Computed values

r2SCAN on HSE06 geometries run on wurtzite ZnO (P63mc), Cu on Zn's site next to N on O's site, charge +3, spin 1/2, about Cs symmetry, nucleus: Zn with 3 O at 1.91 Å, 3.16 Å from the atom with the most spin, mean of 2 alike (remark: may be spin-contaminated) finished: eQV_zz/h (⁶⁷Zn) = 52.3 MHz, local spin population from Voronoi analysis = 0.013 electrons